Relaxed structures from a DFT study of these cases:
- a 2-atom Re cluster on bare GaN(10-10)
- a single Re adatom on bare GaN(10-10)
- a 3-atom Re cluster on bare GaN(10-10)
- a 4-atom Re cluster on bare GaN(10-10)
- a 5-atom Re cluster on bare GaN(10-10)
- a 6-atom Re cluster on bare GaN(10-10)

They can include metastable forms and reference structures, such as a clean host or a free molecule. Learned potentials proposed many of the starting structures, and made any amorphous part.

A slab (Ga48N48Re4), relaxed in PBEsol with the first 48 atoms held:
100
Lattice="10.8451 0 0 -4.9375 9.0948 0 0 0 27.6" pbc="T T F"
N 8.517 0.959 2
N 0.464 2.475 2
N 3.256 3.991 2
N 6.048 5.507 2
N -2.005 7.022 2
N 0.787 8.538 2
Ga 1.319 0.9 2.248
Ga 4.111 2.416 2.248
Ga 6.903 3.932 2.248
Ga -1.15 5.448 2.248
Ga 1.642 6.964 2.248
Ga 4.434 8.479 2.248
Ga 6.825 0.746 2.797
Ga -1.228 2.262 2.797
Ga 1.564 3.778 2.797
Ga 4.356 5.293 2.797
Ga -3.697 6.809 2.797
Ga -0.904 8.325 2.797
N 3.105 0.939 2.882
N 5.898 2.455 2.882
N -2.156 3.97 2.882
N 0.637 5.486 2.882
N 3.429 7.002 2.882
N -4.624 8.518 2.882
N 7.118 0.207 4.729
N -0.935 1.723 4.729
N 1.857 3.238 4.729
N 4.649 4.754 4.729
N -3.404 6.27 4.729
N -0.612 7.786 4.729
Ga -0.011 0.02 4.779
Ga 2.781 1.536 4.779
Ga 5.573 3.052 4.779
Ga -2.48 4.567 4.779
Ga 0.312 6.083 4.779
Ga 3.105 7.599 4.779
N 1.699 0.199 5.649
Ga 8.215 1.514 5.622
N 4.491 1.715 5.649
Ga 0.162 3.03 5.622
N 7.284 3.231 5.649
Ga 2.955 4.546 5.622
N -0.77 4.747 5.649
Ga 5.747 6.062 5.622
N 2.023 6.263 5.649
Ga -2.306 7.578 5.622
N 4.815 7.778 5.649
Ga 0.486 9.093 5.622
Ga 1.408 0.779 7.473
N 8.509 0.959 7.481
Ga 4.2 2.289 7.504
N 0.468 2.482 7.481
Ga 6.973 3.794 7.513
N 3.256 4.002 7.513
Ga -1.072 5.314 7.513
N 6.044 5.505 7.479
Ga 1.7 6.819 7.504
N -2.001 7.025 7.479
Ga 4.487 8.338 7.473
N 0.778 8.544 7.513
N -4.62 8.511 8.306
Ga 6.811 0.798 8.4
N 3.098 0.957 8.387
Ga -1.262 2.325 8.351
N 5.878 2.495 8.431
Ga 1.528 3.818 8.4
N -2.177 4.01 8.395
Ga 4.38 5.314 8.427
N 0.613 5.524 8.431
Ga -3.689 6.795 8.395
N 3.418 7.018 8.387
Ga -0.935 8.316 8.427
Ga -0.025 0.045 10.052
Ga 2.883 1.607 10.214
N -0.925 1.704 10.158
N -3.381 6.227 10.218
Ga 2.989 7.553 10.214
N 7.12 0.2 10.287
N 1.862 3.232 10.287
Ga -2.437 4.489 10.336
N 4.719 4.753 10.34
N -0.649 7.726 10.34
Ga 5.633 3.011 10.384
Ga 0.314 6.011 10.384
Ga 5.326 0.11 10.911
N 1.73 0.212 10.947
Ga 2.914 4.689 10.911
N 4.787 7.76 10.947
Ga 8.237 1.556 11.188
N 4.487 1.709 11.172
Ga 0.116 3.036 11.186
N 7.328 3.188 11.167
N -0.758 4.686 11.166
N 2.03 6.263 11.173
Ga 5.869 6.039 11.301
Ga -2.353 7.462 11.301
Re 1.215 0.351 12.739
Re 4.949 8.267 12.739
Re -0.824 1.517 13.245
Re 6.904 7.256 13.517

A slab (Ga48N48Re4), relaxed in rev-vdW-DF2 with the first 48 atoms held:
100
Lattice="10.8451 0 0 -4.9375 9.0948 0 0 0 27.6" pbc="T T F"
N 8.517 0.959 2
N 0.464 2.475 2
N 3.256 3.991 2
N 6.048 5.507 2
N -2.005 7.022 2
N 0.787 8.538 2
Ga 1.319 0.9 2.248
Ga 4.111 2.416 2.248
Ga 6.903 3.932 2.248
Ga -1.15 5.448 2.248
Ga 1.642 6.964 2.248
Ga 4.434 8.479 2.248
Ga 6.825 0.746 2.797
Ga -1.228 2.262 2.797
Ga 1.564 3.778 2.797
Ga 4.356 5.293 2.797
Ga -3.697 6.809 2.797
Ga -0.904 8.325 2.797
N 3.105 0.939 2.882
N 5.898 2.455 2.882
N -2.156 3.97 2.882
N 0.637 5.486 2.882
N 3.429 7.002 2.882
N -4.624 8.518 2.882
N 7.118 0.207 4.729
N -0.935 1.723 4.729
N 1.857 3.238 4.729
N 4.649 4.754 4.729
N -3.404 6.27 4.729
N -0.612 7.786 4.729
Ga -0.011 0.02 4.779
Ga 2.781 1.536 4.779
Ga 5.573 3.052 4.779
Ga -2.48 4.567 4.779
Ga 0.312 6.083 4.779
Ga 3.105 7.599 4.779
N 1.699 0.199 5.649
Ga 8.215 1.514 5.622
N 4.491 1.715 5.649
Ga 0.162 3.03 5.622
N 7.284 3.231 5.649
Ga 2.955 4.546 5.622
N -0.77 4.747 5.649
Ga 5.747 6.062 5.622
N 2.023 6.263 5.649
Ga -2.306 7.578 5.622
N 4.815 7.778 5.649
Ga 0.486 9.093 5.622
Ga 1.41 0.775 7.49
N 8.509 0.96 7.495
Ga 4.201 2.284 7.523
N 0.468 2.482 7.495
Ga 6.974 3.789 7.532
N 3.255 4.002 7.528
Ga -1.069 5.311 7.532
N 6.044 5.506 7.494
Ga 1.704 6.816 7.523
N -2.002 7.026 7.494
Ga 4.489 8.334 7.49
N 0.779 8.545 7.528
N -4.62 8.51 8.341
Ga 6.814 0.793 8.434
N 3.096 0.956 8.428
Ga -1.258 2.318 8.386
Ga 1.53 3.812 8.434
N -2.176 4.008 8.43
Ga -3.686 6.79 8.431
N 3.42 7.019 8.428
N 5.877 2.493 8.469
Ga 4.381 5.309 8.459
N 0.615 5.524 8.469
Ga -0.931 8.312 8.459
Ga -0.021 0.038 10.1
N -0.924 1.703 10.207
N 7.125 0.202 10.336
Ga 2.878 1.597 10.269
N 1.857 3.23 10.336
N -3.383 6.232 10.268
Ga 3 7.551 10.269
Ga 5.632 3.007 10.439
Ga -2.437 4.489 10.384
N 4.716 4.752 10.384
Ga 0.318 6.01 10.439
N -0.646 7.728 10.384
Ga 5.333 0.104 10.998
N 1.718 0.208 11.036
Ga 2.916 4.679 10.998
N 4.797 7.767 11.036
N 7.324 3.196 11.242
N -0.762 4.694 11.241
Ga 8.242 1.557 11.267
N 4.48 1.709 11.25
Ga 0.112 3.031 11.266
N 2.034 6.269 11.25
Ga 5.874 6.021 11.377
Ga -2.341 7.449 11.378
Re 1.226 0.349 12.844
Re 4.945 8.257 12.844
Re -0.826 1.52 13.367
Re 6.917 7.233 13.615

A slab (Ga48N48Re4), relaxed in PBEsol with the first 48 atoms held:
100
Lattice="10.8451 0 0 -4.9375 9.0948 0 0 0 27.6" pbc="T T F"
N 8.517 0.959 2
N 0.464 2.475 2
N 3.256 3.991 2
N 6.048 5.507 2
N -2.005 7.022 2
N 0.787 8.538 2
Ga 1.319 0.9 2.248
Ga 4.111 2.416 2.248
Ga 6.903 3.932 2.248
Ga -1.15 5.448 2.248
Ga 1.642 6.964 2.248
Ga 4.434 8.479 2.248
Ga 6.825 0.746 2.797
Ga -1.228 2.262 2.797
Ga 1.564 3.778 2.797
Ga 4.356 5.293 2.797
Ga -3.697 6.809 2.797
Ga -0.904 8.325 2.797
N 3.105 0.939 2.882
N 5.898 2.455 2.882
N -2.156 3.97 2.882
N 0.637 5.486 2.882
N 3.429 7.002 2.882
N -4.624 8.518 2.882
N 7.118 0.207 4.729
N -0.935 1.723 4.729
N 1.857 3.238 4.729
N 4.649 4.754 4.729
N -3.404 6.27 4.729
N -0.612 7.786 4.729
Ga -0.011 0.02 4.779
Ga 2.781 1.536 4.779
Ga 5.573 3.052 4.779
Ga -2.48 4.567 4.779
Ga 0.312 6.083 4.779
Ga 3.105 7.599 4.779
N 1.699 0.199 5.649
Ga 8.215 1.514 5.622
N 4.491 1.715 5.649
Ga 0.162 3.03 5.622
N 7.284 3.231 5.649
Ga 2.955 4.546 5.622
N -0.77 4.747 5.649
Ga 5.747 6.062 5.622
N 2.023 6.263 5.649
Ga -2.306 7.578 5.622
N 4.815 7.778 5.649
Ga 0.486 9.093 5.622
Ga 1.395 0.758 7.51
N 8.512 0.955 7.473
Ga 4.176 2.281 7.504
N 0.475 2.478 7.472
Ga 6.959 3.79 7.483
N 3.253 4.005 7.507
Ga -1.064 5.328 7.482
N 6.04 5.502 7.48
Ga 1.729 6.824 7.521
N -2.008 7.028 7.485
Ga 4.503 8.334 7.51
N 0.797 8.545 7.503
N -2.153 3.977 8.337
Ga 6.845 0.77 8.415
N 3.088 0.972 8.419
Ga -1.225 2.26 8.359
N 5.888 2.472 8.399
Ga 1.539 3.788 8.396
Ga 4.352 5.348 8.419
N 0.61 5.506 8.431
Ga 7.105 6.841 8.372
N 3.409 7.042 8.436
Ga -0.922 8.363 8.363
N 6.202 8.543 8.392
Ga -2.474 4.574 10.116
N 9.925 1.677 10.169
Ga 5.479 3.015 10.247
N -3.39 6.253 10.217
N 7.173 0.2 10.318
N 1.842 3.207 10.304
N 4.661 4.76 10.285
Ga 0.382 6.102 10.304
N -0.594 7.772 10.278
Ga 5.895 9.028 10.315
Ga 2.789 1.496 10.351
Ga 3.174 7.555 10.392
Ga 5.378 0.151 10.902
Ga 2.882 4.684 10.9
Ga -2.4 7.712 10.901
N 7.248 3.224 11.01
Ga 0.139 2.928 11.144
N -0.759 4.74 11.133
N 1.676 0.202 11.157
Ga 8.289 1.513 11.233
N 4.484 1.713 11.166
N 2.02 6.263 11.189
N 4.854 7.743 11.201
Ga 5.764 6.099 11.392
Re 7.183 4.163 12.702
Re -1.406 4.264 12.887
Re 9.479 2.002 13.466
Re 7.511 2.629 14.384

A slab (Ga48N48Re4), relaxed in rev-vdW-DF2 with the first 48 atoms held:
100
Lattice="10.8451 0 0 -4.9375 9.0948 0 0 0 27.6" pbc="T T F"
N 8.517 0.959 2
N 0.464 2.475 2
N 3.256 3.991 2
N 6.048 5.507 2
N -2.005 7.022 2
N 0.787 8.538 2
Ga 1.319 0.9 2.248
Ga 4.111 2.416 2.248
Ga 6.903 3.932 2.248
Ga -1.15 5.448 2.248
Ga 1.642 6.964 2.248
Ga 4.434 8.479 2.248
Ga 6.825 0.746 2.797
Ga -1.228 2.262 2.797
Ga 1.564 3.778 2.797
Ga 4.356 5.293 2.797
Ga -3.697 6.809 2.797
Ga -0.904 8.325 2.797
N 3.105 0.939 2.882
N 5.898 2.455 2.882
N -2.156 3.97 2.882
N 0.637 5.486 2.882
N 3.429 7.002 2.882
N -4.624 8.518 2.882
N 7.118 0.207 4.729
N -0.935 1.723 4.729
N 1.857 3.238 4.729
N 4.649 4.754 4.729
N -3.404 6.27 4.729
N -0.612 7.786 4.729
Ga -0.011 0.02 4.779
Ga 2.781 1.536 4.779
Ga 5.573 3.052 4.779
Ga -2.48 4.567 4.779
Ga 0.312 6.083 4.779
Ga 3.105 7.599 4.779
N 1.699 0.199 5.649
Ga 8.215 1.514 5.622
N 4.491 1.715 5.649
Ga 0.162 3.03 5.622
N 7.284 3.231 5.649
Ga 2.955 4.546 5.622
N -0.77 4.747 5.649
Ga 5.747 6.062 5.622
N 2.023 6.263 5.649
Ga -2.306 7.578 5.622
N 4.815 7.778 5.649
Ga 0.486 9.093 5.622
Ga 1.398 0.754 7.528
N 8.512 0.955 7.487
Ga 4.178 2.278 7.523
N 0.475 2.478 7.485
Ga 6.961 3.786 7.5
N 3.253 4.005 7.521
Ga -1.062 5.324 7.5
N 6.04 5.502 7.495
Ga 1.73 6.82 7.541
N -2.008 7.028 7.499
Ga 4.504 8.33 7.529
N 0.797 8.544 7.517
Ga 6.846 0.764 8.447
Ga -1.222 2.256 8.391
N 5.889 2.472 8.438
Ga 1.542 3.784 8.429
N -2.154 3.976 8.372
Ga 7.11 6.835 8.41
Ga -0.919 8.357 8.398
N 6.202 8.541 8.427
N 3.09 0.971 8.458
Ga 4.355 5.343 8.454
N 0.61 5.505 8.472
N 3.408 7.041 8.474
N 9.926 1.68 10.212
Ga -2.472 4.568 10.163
Ga 5.489 3.015 10.3
N 1.844 3.206 10.347
N 4.664 4.763 10.332
N -3.393 6.251 10.268
N -0.594 7.771 10.326
N 7.172 0.2 10.363
Ga 2.795 1.493 10.404
Ga 0.38 6.093 10.363
Ga 3.173 7.551 10.448
Ga 5.896 9.024 10.36
Ga 5.382 0.143 10.994
Ga 2.889 4.674 10.987
Ga -2.398 7.702 10.986
N 7.256 3.227 11.091
N 1.674 0.206 11.23
N 4.487 1.72 11.244
Ga 0.151 2.91 11.22
N -0.768 4.731 11.211
Ga 8.296 1.5 11.297
N 2.016 6.261 11.27
N 4.85 7.753 11.278
Ga 5.762 6.095 11.485
Re 7.186 4.144 12.808
Re -1.39 4.259 12.984
Re 9.494 1.971 13.548
Re 7.503 2.572 14.474

A slab (Ga48N48Re5, net moment 1 μB), relaxed in r2SCAN+rVV10 with the first 48 atoms held:
101
Lattice="10.8451 0 0 -4.9375 9.0948 0 0 0 27.6" pbc="T T F"
N 8.517 0.959 2
N 0.464 2.475 2
N 3.256 3.991 2
N 6.048 5.507 2
N -2.005 7.022 2
N 0.787 8.538 2
Ga 1.319 0.9 2.248
Ga 4.111 2.416 2.248
Ga 6.903 3.932 2.248
Ga -1.15 5.448 2.248
Ga 1.642 6.964 2.248
Ga 4.434 8.479 2.248
Ga 6.825 0.746 2.797
Ga -1.228 2.262 2.797
Ga 1.564 3.778 2.797
Ga 4.356 5.293 2.797
Ga -3.697 6.809 2.797
Ga -0.904 8.325 2.797
N 3.105 0.939 2.882
N 5.898 2.455 2.882
N -2.156 3.97 2.882
N 0.637 5.486 2.882
N 3.429 7.002 2.882
N -4.624 8.518 2.882
N 7.118 0.207 4.729
N -0.935 1.723 4.729
N 1.857 3.238 4.729
N 4.649 4.754 4.729
N -3.404 6.27 4.729
N -0.612 7.786 4.729
Ga -0.011 0.02 4.779
Ga 2.781 1.536 4.779
Ga 5.573 3.052 4.779
Ga -2.48 4.567 4.779
Ga 0.312 6.083 4.779
Ga 3.105 7.599 4.779
N 1.699 0.199 5.649
Ga 8.215 1.514 5.622
N 4.491 1.715 5.649
Ga 0.162 3.03 5.622
N 7.284 3.231 5.649
Ga 2.955 4.546 5.622
N -0.77 4.747 5.649
Ga 5.747 6.062 5.622
N 2.023 6.263 5.649
Ga -2.306 7.578 5.622
N 4.815 7.778 5.649
Ga 0.486 9.093 5.622
N 8.504 0.944 7.432
N 0.483 2.478 7.432
Ga 1.392 0.755 7.513
Ga 4.195 2.272 7.523
Ga 6.979 3.796 7.517
N 3.276 3.995 7.47
Ga -1.078 5.31 7.517
N 6.055 5.51 7.494
Ga 1.718 6.815 7.524
N -2.012 7.019 7.494
Ga 4.517 8.338 7.513
N 0.773 8.524 7.471
Ga 6.807 0.775 8.326
Ga -1.26 2.321 8.255
Ga 1.549 3.809 8.326
N 3.092 0.939 8.424
N 5.894 2.494 8.44
N -2.187 4.028 8.448
Ga 4.358 5.306 8.373
N 0.605 5.511 8.44
Ga -3.7 6.815 8.39
N 3.436 7.013 8.424
Ga -0.916 8.331 8.373
N -4.624 8.516 8.445
N -0.924 1.704 9.967
N 7.097 0.133 10.128
N 1.931 3.216 10.128
Ga -0.026 0.048 10.321
Ga 2.849 1.536 10.318
N 4.698 4.744 10.305
N -3.397 6.254 10.346
Ga 3.068 7.542 10.319
N -0.631 7.741 10.306
Ga 5.654 3.009 10.394
Ga -2.43 4.475 10.417
Ga 0.304 5.993 10.395
Ga 5.379 0.122 10.893
Ga 2.876 4.651 10.894
Ga 8.29 1.418 10.962
Ga 0.205 2.915 10.963
Ga 5.654 6.231 10.991
Ga -2.399 7.747 10.99
N 4.522 1.703 11.161
N 2.016 6.23 11.162
N 1.682 0.289 11.297
N 7.344 3.147 11.301
N -0.733 4.65 11.305
N 4.749 7.841 11.299
Re 9.408 0.285 12.936
Re 0.542 1.362 12.937
Re 8.149 2.365 13.261
Re -0.523 3.55 13.259
Re 9.723 2.065 14.922

A slab (Ga48N48Re5, net moment 1 μB), relaxed in r2SCAN+rVV10 with the first 48 atoms held:
101
Lattice="10.8451 0 0 -4.9375 9.0948 0 0 0 27.6" pbc="T T F"
N 8.517 0.959 2
N 0.464 2.475 2
N 3.256 3.991 2
N 6.048 5.507 2
N -2.005 7.022 2
N 0.787 8.538 2
Ga 1.319 0.9 2.248
Ga 4.111 2.416 2.248
Ga 6.903 3.932 2.248
Ga -1.15 5.448 2.248
Ga 1.642 6.964 2.248
Ga 4.434 8.479 2.248
Ga 6.825 0.746 2.797
Ga -1.228 2.262 2.797
Ga 1.564 3.778 2.797
Ga 4.356 5.293 2.797
Ga -3.697 6.809 2.797
Ga -0.904 8.325 2.797
N 3.105 0.939 2.882
N 5.898 2.455 2.882
N -2.156 3.97 2.882
N 0.637 5.486 2.882
N 3.429 7.002 2.882
N -4.624 8.518 2.882
N 7.118 0.207 4.729
N -0.935 1.723 4.729
N 1.857 3.238 4.729
N 4.649 4.754 4.729
N -3.404 6.27 4.729
N -0.612 7.786 4.729
Ga -0.011 0.02 4.779
Ga 2.781 1.536 4.779
Ga 5.573 3.052 4.779
Ga -2.48 4.567 4.779
Ga 0.312 6.083 4.779
Ga 3.105 7.599 4.779
N 1.699 0.199 5.649
Ga 8.215 1.514 5.622
N 4.491 1.715 5.649
Ga 0.162 3.03 5.622
N 7.284 3.231 5.649
Ga 2.955 4.546 5.622
N -0.77 4.747 5.649
Ga 5.747 6.062 5.622
N 2.023 6.263 5.649
Ga -2.306 7.578 5.622
N 4.815 7.778 5.649
Ga 0.486 9.093 5.622
Ga 1.398 0.77 7.501
N 8.513 0.961 7.482
Ga 4.178 2.279 7.487
N 0.454 2.483 7.5
Ga 6.987 3.804 7.485
N 3.249 3.988 7.464
Ga -1.078 5.306 7.519
N 6.059 5.512 7.459
Ga 1.689 6.826 7.478
N -2.005 7.026 7.503
Ga 4.514 8.356 7.481
N 0.787 8.546 7.484
N 5.898 2.463 8.345
Ga 4.346 5.327 8.339
N 3.404 7.023 8.322
Ga 6.824 0.765 8.416
N 3.104 0.968 8.417
Ga 9.577 2.271 8.412
Ga 1.567 3.812 8.387
N 8.659 3.991 8.436
N 0.626 5.518 8.429
Ga 7.122 6.813 8.399
Ga -0.896 8.354 8.396
N -4.634 8.536 8.389
Ga 5.618 3.037 10.15
N 4.7 4.73 10.106
Ga 3.055 7.584 10.128
Ga 0.05 0.044 10.242
N 7.111 0.202 10.258
Ga 2.768 1.496 10.294
N 9.899 1.7 10.272
N 1.887 3.222 10.267
Ga -2.432 4.54 10.329
Ga 0.299 6.047 10.326
N 7.437 6.228 10.288
N -0.585 7.786 10.29
Ga 0.097 3.142 10.895
Ga -2.377 7.692 10.904
N 4.803 7.747 10.943
N 1.703 0.19 11.148
N 4.505 1.765 11.138
N 2.059 6.23 11.102
N 7.291 3.162 11.172
Ga 3.06 4.483 11.162
N -0.757 4.731 11.175
Ga 5.745 5.991 11.248
Ga 5.448 0.025 11.254
Ga 8.32 1.254 11.49
Re 4.359 7.968 12.811
Re 4.746 2.464 13.003
Re 6.754 3.298 13.018
Re 2.705 6.507 12.974
Re 4.532 4.905 13.204

A slab (Ga48N48Re5, net moment 1 μB), relaxed in r2SCAN+rVV10 with the first 48 atoms held:
101
Lattice="10.8451 0 0 -4.9375 9.0948 0 0 0 27.6" pbc="T T F"
N 8.517 0.959 2
N 0.464 2.475 2
N 3.256 3.991 2
N 6.048 5.507 2
N -2.005 7.022 2
N 0.787 8.538 2
Ga 1.319 0.9 2.248
Ga 4.111 2.416 2.248
Ga 6.903 3.932 2.248
Ga -1.15 5.448 2.248
Ga 1.642 6.964 2.248
Ga 4.434 8.479 2.248
Ga 6.825 0.746 2.797
Ga -1.228 2.262 2.797
Ga 1.564 3.778 2.797
Ga 4.356 5.293 2.797
Ga -3.697 6.809 2.797
Ga -0.904 8.325 2.797
N 3.105 0.939 2.882
N 5.898 2.455 2.882
N -2.156 3.97 2.882
N 0.637 5.486 2.882
N 3.429 7.002 2.882
N -4.624 8.518 2.882
N 7.118 0.207 4.729
N -0.935 1.723 4.729
N 1.857 3.238 4.729
N 4.649 4.754 4.729
N -3.404 6.27 4.729
N -0.612 7.786 4.729
Ga -0.011 0.02 4.779
Ga 2.781 1.536 4.779
Ga 5.573 3.052 4.779
Ga -2.48 4.567 4.779
Ga 0.312 6.083 4.779
Ga 3.105 7.599 4.779
N 1.699 0.199 5.649
Ga 8.215 1.514 5.622
N 4.491 1.715 5.649
Ga 0.162 3.03 5.622
N 7.284 3.231 5.649
Ga 2.955 4.546 5.622
N -0.77 4.747 5.649
Ga 5.747 6.062 5.622
N 2.023 6.263 5.649
Ga -2.306 7.578 5.622
N 4.815 7.778 5.649
Ga 0.486 9.093 5.622
Ga 1.397 0.771 7.503
N 8.51 0.945 7.458
Ga 4.184 2.258 7.524
N 0.464 2.478 7.457
Ga 6.955 3.795 7.481
N 3.264 3.983 7.476
Ga -1.07 5.321 7.478
N 6.054 5.521 7.488
Ga 1.716 6.84 7.501
N -1.998 7.026 7.476
Ga 4.516 8.336 7.511
N 0.775 8.55 7.505
Ga 9.597 2.272 8.341
N 8.67 3.988 8.335
Ga 6.84 0.768 8.399
N 5.897 2.479 8.425
Ga 1.543 3.793 8.352
Ga 4.342 5.322 8.35
N 0.617 5.511 8.392
Ga -3.682 6.857 8.389
N 3.413 7.023 8.406
Ga -0.942 8.338 8.419
N -4.614 8.549 8.41
N 3.073 0.952 8.451
N 9.908 1.692 10.121
Ga 8.352 4.562 10.135
N 1.893 3.209 10.189
N -3.367 6.28 10.247
N 7.155 0.192 10.283
Ga 5.56 2.983 10.309
N 4.675 4.711 10.262
Ga 0.361 6.113 10.254
Ga 3.116 7.558 10.336
N -0.649 7.771 10.293
Ga 5.899 9.075 10.286
Ga 2.813 1.488 10.36
Ga 5.367 0.104 10.902
Ga 2.873 4.662 10.871
Ga 5.702 6.188 10.88
N -0.756 4.69 10.997
Ga 0.182 2.973 11.094
N 7.319 3.224 11.123
N 2.015 6.243 11.139
N 4.824 7.758 11.11
Ga 8.338 1.428 11.232
N 4.508 1.692 11.174
N 1.646 0.246 11.399
Ga -2.255 7.45 11.537
Re -1.292 5.041 12.844
Re 0.769 1.331 12.858
Re 7.901 3.498 12.948
Re 9.378 1.601 13.662
Re -0.157 3.414 14.145

A slab (Ga48N48Re5, net moment 1 μB), relaxed in r2SCAN+rVV10 with the first 48 atoms held:
101
Lattice="10.8451 0 0 -4.9375 9.0948 0 0 0 27.6" pbc="T T F"
N 8.517 0.959 2
N 0.464 2.475 2
N 3.256 3.991 2
N 6.048 5.507 2
N -2.005 7.022 2
N 0.787 8.538 2
Ga 1.319 0.9 2.248
Ga 4.111 2.416 2.248
Ga 6.903 3.932 2.248
Ga -1.15 5.448 2.248
Ga 1.642 6.964 2.248
Ga 4.434 8.479 2.248
Ga 6.825 0.746 2.797
Ga -1.228 2.262 2.797
Ga 1.564 3.778 2.797
Ga 4.356 5.293 2.797
Ga -3.697 6.809 2.797
Ga -0.904 8.325 2.797
N 3.105 0.939 2.882
N 5.898 2.455 2.882
N -2.156 3.97 2.882
N 0.637 5.486 2.882
N 3.429 7.002 2.882
N -4.624 8.518 2.882
N 7.118 0.207 4.729
N -0.935 1.723 4.729
N 1.857 3.238 4.729
N 4.649 4.754 4.729
N -3.404 6.27 4.729
N -0.612 7.786 4.729
Ga -0.011 0.02 4.779
Ga 2.781 1.536 4.779
Ga 5.573 3.052 4.779
Ga -2.48 4.567 4.779
Ga 0.312 6.083 4.779
Ga 3.105 7.599 4.779
N 1.699 0.199 5.649
Ga 8.215 1.514 5.622
N 4.491 1.715 5.649
Ga 0.162 3.03 5.622
N 7.284 3.231 5.649
Ga 2.955 4.546 5.622
N -0.77 4.747 5.649
Ga 5.747 6.062 5.622
N 2.023 6.263 5.649
Ga -2.306 7.578 5.622
N 4.815 7.778 5.649
Ga 0.486 9.093 5.622
Ga 1.393 0.777 7.501
N 8.524 0.963 7.476
Ga 4.192 2.273 7.511
N 0.451 2.487 7.506
Ga 6.981 3.803 7.503
N 3.249 3.977 7.458
Ga -1.077 5.29 7.524
N 6.048 5.51 7.457
Ga 1.694 6.826 7.481
N -1.997 7.015 7.476
Ga 4.514 8.353 7.478
N 0.793 8.553 7.489
Ga 4.337 5.303 8.342
N 3.409 7.019 8.335
Ga 6.839 0.794 8.39
N 3.089 0.96 8.405
Ga 9.579 2.275 8.42
N 5.907 2.486 8.41
Ga 1.579 3.8 8.399
N 0.636 5.511 8.425
Ga 7.127 6.825 8.353
Ga -0.919 8.354 8.351
N 6.2 8.543 8.392
N 8.657 3.984 8.451
N 4.648 4.724 10.121
Ga 3.091 7.593 10.135
N 7.154 0.216 10.247
N -3.369 6.241 10.189
Ga 0.038 0.05 10.253
Ga 2.793 1.495 10.336
N 9.872 1.709 10.294
Ga 5.575 3.012 10.287
N 1.895 3.225 10.284
Ga 0.299 6.014 10.309
N -0.586 7.743 10.262
Ga -2.449 4.52 10.36
Ga 5.379 0.125 10.879
Ga 0.106 3.137 10.903
Ga -2.388 7.694 10.872
N 4.828 7.724 10.999
N 1.691 0.18 11.139
N 4.5 1.694 11.108
Ga 5.765 6.006 11.095
N 2.058 6.254 11.123
Ga 3.078 4.462 11.233
N -0.755 4.724 11.174
N 7.228 3.276 11.399
Ga 8.264 1.39 11.537
Re 4.286 8.08 12.845
Re 6.362 4.37 12.859
Re 2.642 6.531 12.947
Re 4.138 4.641 13.66
Re 5.425 6.469 14.154

A slab (Ga48N48Re5, net moment 1 μB), relaxed in PBEsol with the first 48 atoms held:
101
Lattice="10.8451 0 0 -4.9375 9.0948 0 0 0 27.6" pbc="T T F"
N 8.517 0.959 2
N 0.464 2.475 2
N 3.256 3.991 2
N 6.048 5.507 2
N -2.005 7.022 2
N 0.787 8.538 2
Ga 1.319 0.9 2.248
Ga 4.111 2.416 2.248
Ga 6.903 3.932 2.248
Ga -1.15 5.448 2.248
Ga 1.642 6.964 2.248
Ga 4.434 8.479 2.248
Ga 6.825 0.746 2.797
Ga -1.228 2.262 2.797
Ga 1.564 3.778 2.797
Ga 4.356 5.293 2.797
Ga -3.697 6.809 2.797
Ga -0.904 8.325 2.797
N 3.105 0.939 2.882
N 5.898 2.455 2.882
N -2.156 3.97 2.882
N 0.637 5.486 2.882
N 3.429 7.002 2.882
N -4.624 8.518 2.882
N 7.118 0.207 4.729
N -0.935 1.723 4.729
N 1.857 3.238 4.729
N 4.649 4.754 4.729
N -3.404 6.27 4.729
N -0.612 7.786 4.729
Ga -0.011 0.02 4.779
Ga 2.781 1.536 4.779
Ga 5.573 3.052 4.779
Ga -2.48 4.567 4.779
Ga 0.312 6.083 4.779
Ga 3.105 7.599 4.779
N 1.699 0.199 5.649
Ga 8.215 1.514 5.622
N 4.491 1.715 5.649
Ga 0.162 3.03 5.622
N 7.284 3.231 5.649
Ga 2.955 4.546 5.622
N -0.77 4.747 5.649
Ga 5.747 6.062 5.622
N 2.023 6.263 5.649
Ga -2.306 7.578 5.622
N 4.815 7.778 5.649
Ga 0.486 9.093 5.622
Ga 1.398 0.77 7.507
N 8.513 0.962 7.488
Ga 4.177 2.278 7.49
N 0.453 2.483 7.505
Ga 6.988 3.803 7.489
N 3.247 3.987 7.467
Ga -1.076 5.305 7.524
N 6.06 5.512 7.462
Ga 1.688 6.827 7.481
N -2.005 7.027 7.508
Ga 4.514 8.357 7.485
N 0.788 8.549 7.491
Ga 4.343 5.328 8.34
N 3.403 7.025 8.328
Ga 6.827 0.763 8.431
N 3.104 0.969 8.428
Ga 9.578 2.269 8.427
N 5.898 2.459 8.35
Ga 1.565 3.812 8.396
N 8.66 3.991 8.443
N 0.627 5.521 8.44
Ga 7.122 6.814 8.407
Ga -0.895 8.354 8.408
N 6.209 8.537 8.4
N 4.696 4.73 10.109
Ga 3.051 7.582 10.138
Ga 5.614 3.04 10.153
Ga 0.049 0.047 10.256
N 7.119 0.205 10.283
Ga 2.762 1.497 10.305
N 9.891 1.697 10.296
N 1.884 3.222 10.276
Ga -2.425 4.545 10.333
Ga 0.302 6.048 10.34
N 7.436 6.229 10.297
N -0.579 7.792 10.311
Ga 0.092 3.145 10.905
Ga -2.377 7.695 10.912
N 4.795 7.749 10.96
N 2.066 6.23 11.125
N 1.701 0.192 11.171
N 4.501 1.78 11.166
N 7.281 3.18 11.182
Ga 3.06 4.473 11.182
N -0.757 4.738 11.195
Ga 5.459 0.029 11.279
Ga 5.751 5.968 11.261
Ga 8.331 1.232 11.555
Re 4.401 7.854 12.834
Re 4.733 2.467 13.013
Re 6.745 3.311 13.004
Re 2.702 6.475 12.996
Re 4.533 4.885 13.194
